HSE12s predicts that orthorhombic RuN2 (No. 58) (uniaxial strain ∥ [001]: +4.5%, transverse dimensions constant) has a density of states within about 0.2 eV of the Fermi energy of 0.189 states/eV per atom, an energy relative to the unstrained structure of 25.91 meV/atom and a σ (uniaxial, tension positive) of 20.45 GPa.
SCAN gives monoclinic Cd3SbBr3 (No. 6) (remark: doubtful: it includes the strain energy of another functional's geometry) a ΔEf of -0.71 eV atom⁻¹.
LAK gives orthorhombic BaPbTi2O6 (No. 25) (remark: doubtful: it includes the strain energy of another functional's geometry) a ΔEf of -3.04 eV atom⁻¹.
DFT (r2SCAN) gives cubic TiNH (No. 216) (applied [001]–[110] shear of +1.5%) an energy relative to the unstrained structure of -0.396 meV/atom and a shear stress of -0.144 GPa.
hybrid DFT (HSE06) gives trigonal NbMo2Se2Te4 (No. 156) (remark: doubtful: it includes the strain energy of another functional's geometry) a ΔEf of -0.54 eV atom⁻¹.
DFT (PBEsol) gives Rh2Cu (I4/mmm) (on the lattice of Au2Cu) a phonon resistivity ρph perpendicular to c at T = 300 K of 25.41 μΩ-cm, a 300 K lattice-scattering resistivity along c of 31.63 μΩ-cm, an EPC constant λ of 0.574 and a mean free path of electrons at 300 K of 2.909 nm.
SCAN predicts that CsLiH2 (R3m) has a theoretical VBM–CBM gap of 2.76 eV.
BLYP predicts that tetragonal CdIn2S4 (No. 87) has a theoretical VBM–CBM gap of 1.32 eV. In the lab, CdIn2S4 (spinel, Fd-3m) shows a band gap of 2.3 eV.
DFT (PBEsol) predicts that CaYS2 (P4/mmm) (remark: without LO-TO splitting) has a highest optical phonon frequency at Γ of 308 1/cm.
DFT (r2SCAN) predicts that Sr4NiPtZn2N2 (I4/mmm) has a volume of 21.8 Å³ per atom.
HISS gives rhombohedral GaAlNAs (No. 160) a density of states within about 0.2 eV of the Fermi energy of 0.059 states/eV per atom.
DFT (PBEsol) predicts that Cs2SnSb2 (Ibam) (remark: doubtful) has an average ε∞ of 7.679 and a mean long-wavelength refractive index of 2.771.